LDA gives Pca2₁ Hf0.5Zr0.5O2 with 6.25% Ge on the cation sites ((111) film, +2% biaxial strain, Hf15Zr15Ge2O64 SQS cell, homogeneous polarization switching via the tetragonal phase) (remark: the same calculation in r2SCAN+rVV10 missed its lab check; the tetragonal structure is distorted; real films switch at far lower fields) an intrinsic Ec from the steepest slope of the path (forward) of 10.1 MV/cm and a theoretical intrinsic coercivity from the steepest slope of the polarization-reversal path, backward of 6.7 MV/cm.
LDA gives O-deficient orthorhombic Pca2_1 Hf0.75Zr0.25O2 with uncompensated vacancies on 3.12% of the O sites (stress-free, single Hf24Zr8O62 special quasirandom structure, collective polarization reversal through the Pbcm intermediate with oxygen crossing the cation planes) (remark: the same calculation in r2SCAN+rVV10 missed its lab check; real films switch at far lower fields) an intrinsic Ec from the steepest slope of the path (forward) of 15.3 MV/cm and a theoretical intrinsic coercivity from the steepest slope of the polarization-reversal path, backward of 15.1 MV/cm.
r2SCAN+rVV10 predicts that polar o-Hf0.5Zr0.5O2 co-doped on the cation sublattice with La (3.12%) and Ta (3.12%) (fully relaxed, one Hf15Zr15LaTaO64 SQS, uniform switching through the tetragonal P4_2/nmc structure) (remark: this method missed its lab check; real films switch at far lower fields) has an intrinsic Ec from the steepest slope of the path (forward) of 13.7 MV/cm and a theoretical intrinsic coercivity from the steepest slope of the polarization-reversal path, backward of 13.3 MV/cm.
r2SCAN+rVV10 predicts that Al,Si-codoped polar orthorhombic (Pca2_1) HfO2 with Al on 6.25% and Si on 3.12% of the cation sites and compensating vacancies on 1.56% of the O sites (fully relaxed, one Hf29Al2SiO63 SQS, uniform switching through the tetragonal P4_2/nmc structure) (remark: this method missed its lab check; the tetragonal structure is distorted; real films switch at far lower fields) has an intrinsic Ec from the steepest slope of the path (forward) of 15.8 MV/cm and a theoretical intrinsic coercivity from the steepest slope of the polarization-reversal path, backward of 6.7 MV/cm.
LDA predicts that hexagonal wurtzite GaN ((0001) thin film, in-plane biaxial strain +2%, homogeneous ferroelectric switching along the path through the planar h-BN-like configuration) (remark: the same calculation in r2SCAN+rVV10 missed its lab check; real films switch at far lower fields) has an intrinsic Ec from the steepest slope of the path (forward) of 39.5 MV/cm and a theoretical intrinsic coercivity from the steepest slope of the polarization-reversal path, backward of 39.5 MV/cm.
r2SCAN gives polar Pca2₁ ZrO2 containing Lu on 6.25% of cation sites together with compensating O-site vacancies on 1.56% of O sites (stress-free cell, one SQS of composition Zr30Lu2O63, uniform +P to -P reversal, polar ↔ spacer layers) (remark: the same calculation in r2SCAN+rVV10 missed its lab check; real films switch at far lower fields) an intrinsic Ec from the steepest slope of the path (forward) of 7.6 MV/cm and a theoretical intrinsic coercivity from the steepest slope of the polarization-reversal path, backward of 6.6 MV/cm.
LDA predicts that polar orthorhombic (Pca21) ZrO2 with Y on 6.25% of the cation sites and compensating vacancies on 1.56% of the O sites, with the dopants filling adjacent cation planes in turn, normal to the polar phase's b axis (stress-free, Zr30Y2O63 cell, uniform polarization reversal with the polar and spacer layers swapping roles) (remark: the same calculation in r2SCAN+rVV10 missed its lab check; real films switch at far lower fields) has an intrinsic Ec from the steepest slope of the path (forward) of 9.5 MV/cm and a theoretical intrinsic coercivity from the steepest slope of the polarization-reversal path, backward of 8.1 MV/cm.
r2SCAN+rVV10 predicts that Y-doped wurtzite Ga0.75Sc0.25N with Y on 2.08% of cation sites (zero stress, one Ga35Sc12YN48 SQS supercell, coherent switching path through the planar layered-hexagonal structure) (remark: this method missed its lab check; real films switch at far lower fields) has an intrinsic Ec from the steepest slope of the path (forward) of 24.8 MV/cm and a theoretical intrinsic coercivity from the steepest slope of the polarization-reversal path, backward of 24.5 MV/cm.
r2SCAN+rVV10 predicts that Ga-doped wurtzite AlN with Ga on 8.33% of cation sites (zero stress, one Al44Ga4N48 SQS supercell, coherent switching path through the planar layered-hexagonal structure) (remark: this method missed its lab check; real films switch at far lower fields) has an intrinsic Ec from the steepest slope of the path (forward) of 34.2 MV/cm and a theoretical intrinsic coercivity from the steepest slope of the polarization-reversal path, backward of 34.1 MV/cm.
LDA predicts that magnesium- and tantalum-codoped wurtzite AlN, with 16.7% and 8.33% of cation sites occupied, respectively (+1% biaxially strained (0001) film, disorder represented by a single Al36Mg8Ta4N48 SQS, concerted polarization flip through the flat-layered hexagonal structure) (remark: the same calculation in r2SCAN+rVV10 missed its lab check; real films switch at far lower fields) has an intrinsic Ec from the steepest slope of the path (forward) of 22.2 MV/cm and a theoretical intrinsic coercivity from the steepest slope of the polarization-reversal path, backward of 20.6 MV/cm.
LDA gives wurtzite AlN with Sc on 29.2% of the cation sites (stress-free, one quasi-random Al34Sc14N48 cell, uniform polarization reversal through the layered hexagonal structure) (remark: the same calculation in r2SCAN+rVV10 missed its lab check; real films switch at far lower fields) an intrinsic Ec from the steepest slope of the path (forward) of 11.1 MV/cm and a theoretical intrinsic coercivity from the steepest slope of the polarization-reversal path, backward of 10.9 MV/cm.
r2SCAN gives calcium- and tantalum-codoped wurtzite GaN, with 8.33% and 4.17% of cation sites occupied, respectively (zero stress, one Ga42Ca4Ta2N48 SQS supercell, coherent switching path through the planar layered-hexagonal structure) (remark: the same calculation in r2SCAN+rVV10 missed its lab check; real films switch at far lower fields) an intrinsic Ec from the steepest slope of the path (forward) of 33.5 MV/cm and a theoretical intrinsic coercivity from the steepest slope of the polarization-reversal path, backward of 34.0 MV/cm.
r2SCAN+rVV10 gives HfO2 in space group Pca2₁ (No. 29) (+1% biaxially strained (001) film, homogeneous polarization reversal, O ions traversing the metal planes, Pbcm path) (remark: this method missed its lab check; real films switch at far lower fields) an intrinsic Ec from the steepest slope of the path (forward) of 17.2 MV/cm and a theoretical intrinsic coercivity from the steepest slope of the polarization-reversal path, backward of 17.3 MV/cm.
r2SCAN gives Gd-doped wurtzite AlN with Gd on 33.3% of cation sites (+2% biaxially strained (0001) film, disorder represented by a single Al32Gd16N48 SQS, concerted polarization flip through the flat-layered hexagonal structure) (remark: the same calculation in r2SCAN+rVV10 missed its lab check; real films switch at far lower fields) an intrinsic Ec from the steepest slope of the path (forward) of 26.9 MV/cm and a theoretical intrinsic coercivity from the steepest slope of the polarization-reversal path, backward of 27.7 MV/cm.
LDA predicts that polar orthorhombic (Pca21) ZrO2 with 6.25% Ge on the cation sites, the dopants filling adjacent cation planes in turn, normal to the b axis (Zr30Ge2O64 simulation cell under stress-free conditions, homogeneous 180° switching with the roles of the ferroelectric and spacer layers reversed) (remark: the same calculation in r2SCAN+rVV10 missed its lab check; real films switch at far lower fields) has an intrinsic Ec from the steepest slope of the path (forward) of 10.7 MV/cm and a theoretical intrinsic coercivity from the steepest slope of the polarization-reversal path, backward of 10.4 MV/cm.
LDA predicts that HfO2 with molybdenum on 12.5% of its cation sites and charge-compensating vacancies on 6.25% of its cation sites, in the polar orthorhombic Pca2_1 phase (stress-free, single Hf26Mo4O64 special quasirandom structure, collective polarization reversal through the Pbcm intermediate with oxygen crossing the cation planes) (remark: the same calculation in r2SCAN+rVV10 missed its lab check; real films switch at far lower fields) has an intrinsic Ec from the steepest slope of the path (forward) of 25.2 MV/cm and a theoretical intrinsic coercivity from the steepest slope of the polarization-reversal path, backward of 23.3 MV/cm.
r2SCAN+rVV10 gives polar o-HfO2 co-doped on the cation sublattice with In (6.25%) and Ta (6.25%) (fully relaxed, one Hf28In2Ta2O64 SQS, uniform switching through the tetragonal P4_2/nmc structure) (remark: this method missed its lab check; real films switch at far lower fields) an intrinsic Ec from the steepest slope of the path (forward) of 17.9 MV/cm and a theoretical intrinsic coercivity from the steepest slope of the polarization-reversal path, backward of 17.9 MV/cm.
r2SCAN+rVV10 gives polar orthorhombic (Pca21) ZrO2 with Mg on 3.12% of the cation sites and compensating vacancies on 1.56% of the O sites ((001) film at -1% biaxial strain, one quasi-random Zr31MgO63 cell, uniform polarization reversal with the polar and spacer layers swapping roles) (remark: this method missed its lab check; real films switch at far lower fields) an intrinsic Ec from the steepest slope of the path (forward) of 8.8 MV/cm and a theoretical intrinsic coercivity from the steepest slope of the polarization-reversal path, backward of 6.9 MV/cm.
r2SCAN predicts that Gd-doped wurtzite GaN with Gd on 50% of cation sites (zero stress, one Ga24Gd24N48 SQS supercell, coherent switching path through the planar layered-hexagonal structure) (remark: the same calculation in r2SCAN+rVV10 missed its lab check; real films switch at far lower fields) has an intrinsic Ec from the steepest slope of the path (forward) of 15.5 MV/cm and a theoretical intrinsic coercivity from the steepest slope of the polarization-reversal path, backward of 20.5 MV/cm.
LDA gives polar orthorhombic (Pca21) HfO2 with Zr on 25% of the cation sites, with the dopants filling adjacent cation planes in turn, normal to the polar phase's b axis (stress-free, Hf24Zr8O64 cell, uniform polarization reversal through the tetragonal structure) (remark: the same calculation in r2SCAN+rVV10 missed its lab check; real films switch at far lower fields) an intrinsic Ec from the steepest slope of the path (forward) of 17.2 MV/cm and a theoretical intrinsic coercivity from the steepest slope of the polarization-reversal path, backward of 17.1 MV/cm.
r2SCAN gives La,F-codoped polar orthorhombic ZrO2 (Pca2₁) with La on 3.12% of cation sites and F on 1.56% of anion sites (stress-free cell, one SQS of composition Zr31LaO63F, uniform +P to -P reversal, polar ↔ spacer layers) (remark: the same calculation in r2SCAN+rVV10 missed its lab check; real films switch at far lower fields) an intrinsic Ec from the steepest slope of the path (forward) of 9.4 MV/cm and a theoretical intrinsic coercivity from the steepest slope of the polarization-reversal path, backward of 8.0 MV/cm.
LDA predicts that polar orthorhombic (Pca21) ZrO2 with Y on 3.12% of the cation sites, Sc on 3.12% of the cation sites and compensating vacancies on 1.56% of the O sites (stress-free, one quasi-random Zr30YScO63 cell, uniform polarization reversal through the tetragonal structure) (remark: the same calculation in r2SCAN+rVV10 missed its lab check; real films switch at far lower fields) has an intrinsic Ec from the steepest slope of the path (forward) of 8.9 MV/cm and a theoretical intrinsic coercivity from the steepest slope of the polarization-reversal path, backward of 8.5 MV/cm.
PBEsol predicts that polar Pca2₁ HfO2 containing Y on 12.5% of cation sites together with compensating O-site vacancies on 3.12% of O sites (stress-free, single Hf28Y4O62 special quasirandom structure, collective polarization reversal through the Pbcm intermediate with oxygen crossing the cation planes) (remark: the same calculation in r2SCAN+rVV10 missed its lab check; real films switch at far lower fields) has an intrinsic Ec from the steepest slope of the path (forward) of 22.9 MV/cm and a theoretical intrinsic coercivity from the steepest slope of the polarization-reversal path, backward of 29.3 MV/cm.
r2SCAN gives wurtzite AlN with Gd on 8.33% of the cation sites ((0001) film at +1% biaxial strain, one quasi-random Al44Gd4N48 cell, uniform polarization reversal through the layered hexagonal structure) (remark: the same calculation in r2SCAN+rVV10 missed its lab check; real films switch at far lower fields) an intrinsic Ec from the steepest slope of the path (forward) of 31.7 MV/cm and a theoretical intrinsic coercivity from the steepest slope of the polarization-reversal path, backward of 31.6 MV/cm.